formula & symmetry & method & near-Fermi-level density of states (DOS, window half-width ≈ 0.2 eV) [states/eV per atom] & electron spin polarization in an energy window around EF [%] & max. atomic spin moment ms [μ_B] \\
\hline
rutile VO2 & P42/mnm & OFR2 & 0.455 & 99.63 & 1.063 \\